Calculated properties

crystal  symmetry  case  method  result
SnGe₂Si₃N₈  #5  ε_biax = -1.6% in the (001) plane  PBE  cell volume per atom 11 Å3/atom
Sn₂TiZrTe₈  #10  -  r2SCAN+rVV10  N(E) within ~0.4 eV of E_F 0.469 states/eV per atom